DFT results

Ni3H2N8O24(100) (space group P2_1/c, no. 14) by r²SCAN+U+rVV10 -> ionization potential 7.80 eV
MgCu2Cs2I6(101) (space group P2_1/m, no. 11) by r²SCAN+rVV10 -> ionization potential 4.37 eV